compound & symmetry & case & theory & remark & result \\
\hline
monoclinic HfO$_{2}$ & - & V$_\text{O}$-Sc$_\text{Hf}$ associate, charge 0, spin 1/2, on the O site with 3 Hf at a mean 2.08 Å, about C1 symmetry, nucleus: O with 3 Hf at 2.04 to 2.16 Å, 3.73 Å from the atom with the most spin & r2SCAN on HSE06 geometries & - & ¹⁷O nuclear quadrupole coupling e²Qq/h 0.98 MHz; net spin within the atom's Voronoi cell 0.034 electrons \\
HfZrO4 & Pc & Al on Zr's site next to W on Hf's site, polar orthorhombic phase, Hf and Zr in alternate (001) planes, charge -2, spin 3/2, about C1 symmetry, nucleus: O with 1 Hf at 2.03 Å and 2 Zr at 2.03 to 2.14 Å, 2.89 Å from the atom with the most spin & DD-PBE0 on HSE06 geometries & the sign means little, as η is near 1 & ¹⁷O nuclear quadrupole coupling e²Qq/h 0.75 MHz \\